DFT results

At the B3LYP-D4/C-PCM with 12 explicit outer waters level, [Sr(HSO4)(H2O)7]+ in aqueous media (square antiprismatic, singlet, ligand bound by 1 sulfuryl O, protonated at sulfuryl O; ligand, in any protonation state: sulfate) shows a mean d(Sr–Osulfuryl) of 2.641 angstrom, a mean strontium–oxygen distance for inner-sphere water ligands of 2.661 angstrom, a number of H-bonds donated to outer-shell waters of 10 and a number of H-bonds accepted from outer-shell waters of 7.